Computed values

The reaction Si-H + HBr → Si-Br + H2 of one molecule with one Si-H bond in hydrogenated amorphous silicon carbonitride (a-SiCN:H, 21 at.% H, Si46N32C26H28 cell) (one 1.5 Å bond sampled as typical, leaving H initially bonded to 1 Si, attacked Si lying 1.50 Å from its H neighbour and 1.82, 1.84 and 1.88 Å from its three C neighbours) was studied in r2SCAN+rVV10 (remark: barely checked against measurements; the glass is a bond-switching model; other bonds change too; this glass's gap and easiest reactions may be those of defects; probably about 0.2 eV too low, to judge by coupled cluster on molecules), where its TS energy (relative to the isolated molecule and bare glass) equals 1.43 eV and its barrier to reaction from the molecule's energetically most favourable state beside the bond equals 0.40 eV.
Within rev-vdW-DF2 on r2SCAN+rVV10 geometries, the reaction Si-C + CH3OH → Si-OCH3 + H-C of one molecule with one Si-C bond in hydrogenated amorphous silicon carbide (SiC:H) with 42% H (modelled as Si40C44H60) (at one 1.88 Å bond picked for a low transition state, with the attacked Si bonded to 4 C, and the leaving C to 4 Si at angles of 85°, 119° and 137° to the bond) (remark: barely checked against measurements; the glass is a bond-switching model; other bonds change too; probably about 0.2 eV too low, to judge by coupled cluster on molecules; the attacked bond doesn't fully break) is found to have a TS energy (relative to the isolated molecule and bare glass) of 1.07 eV and a barrier to reaction from the molecule's energetically most favourable state beside the bond of 1.22 eV.
Within r2SCAN+rVV10, the reaction NH3(g) → NH2* + H* (dissociative adsorption; NH2 goes to the Ga atom and H to the N atom) at two bonded surface atoms (bare Ga and bare N) on clean GaN(10-10) with one Mg atom substituted at the nearest same-type surface site not bonded to the reaction site (1.32 nm² simulation cell) (remark: this method missed its lab check on barriers) is found to have a TS energy vs. separated reactants of -0.67 eV and a backward reaction barrier of 1.72 eV.
Within rev-vdW-DF2//r2SCAN+rVV10, the ligand transfer F* + BCl3 → Cl* + BFCl2, which hands Cl to a top Ga atom (originally bonded to 5 F; already with 2 Cl in place of as many F) on GaF3(01-12) slab at its fivefold-coordinated site (in-plane supercell area: 2.01 nm2) (remark: r2SCAN+rVV10 missed its lab check on barriers; a higher saddle may lie on the way; other bonds change too; the saddle covers only a later part of the step) is found to have an E_TS relative to the separated reactants of 0.74 eV.
The reaction Ge-Se + H2O → Ge-OH + H-Se of one molecule with one Ge-Se bond in GeSe2 glass (scission of a representative 2.39 Å bond, with 4 Se around the attacked germanium and 2 Ge subtending 78° at the leaving selenium) was studied in PBE0-D3(BJ) on r2SCAN+rVV10 geometries (remark: barely checked against measurements; a learned potential made the glass; probably about 0.2 eV too low, to judge by coupled cluster on molecules; the highest of 2 saddles), where its TS energy (relative to the isolated molecule and bare glass) equals 1.19 eV and its barrier to reaction from the molecule's energetically most favourable state beside the bond equals 1.57 eV.
The reaction As-As + HF → As-F + H-As of one molecule with one As-As bond in amorphous As2Se3 (at one 2.52 Å bond picked as typical, with the attacked As bonded to 2 Se and 1 As, and the leaving As to 2 Se and 1 As at angles of 93° and 106° to the bond) was studied in r2SCAN on r2SCAN+rVV10 geometries (remark: barely checked against measurements; a learned potential made the glass; probably about 0.2 eV too low, to judge by coupled cluster on molecules; the highest of 3 saddles; a higher saddle may lie on the way), where its TS energy (relative to the isolated molecule and bare glass) equals 1.52 eV and its barrier to reaction from the molecule's energetically most favourable state beside the bond equals 1.49 eV.
The reaction Si-C + HCl → Si-Cl + H-C of one molecule with one Si-C bond in amorphous silicon oxycarbide with 9% C and no H (modelled as Si42C10O64) (at one 1.89 Å bond picked as typical, with the attacked Si bonded to 3 O and 1 C, and the leaving C to 4 Si at angles of 107°, 114° and 117° to the bond) was studied in rev-vdW-DF2 on r2SCAN+rVV10 geometries (remark: barely checked against measurements; the glass is a bond-switching model; probably about 0.2 eV too low, to judge by coupled cluster on molecules), where its TS energy (relative to the isolated molecule and bare glass) equals 2.82 eV and its barrier to reaction from the molecule's energetically most favourable state beside the bond equals 1.80 eV.
The reaction Y-O + NH3 → Y-NH2 + H-O of one molecule with one Y-O bond in Y2Si2O7 glass (one representative site: d(Y–O) = 2.3 Å, attacked Y neighbors 7 O, leaving O neighbors 1 Si + 3 Y, ∠Y–O–X = 98°, 105°, 129° from this bond) was studied in r2SCAN+rVV10 (remark: barely checked against measurements; a learned potential made the glass; other bonds change too; probably about 0.2 eV too low, to judge by coupled cluster on molecules; the search is unsure in glasses with a metal; the attacked bond doesn't fully break), where its TS energy (relative to the isolated molecule and bare glass) equals 2.34 eV and its barrier to reaction from the molecule's energetically most favourable state beside the bond equals 2.49 eV.